DFT results

Task: estimate the r²SCAN result for MgTa3Fe8 [P3m1].
Answer: site-resolved magnetic moment (Mg) -0.13 μB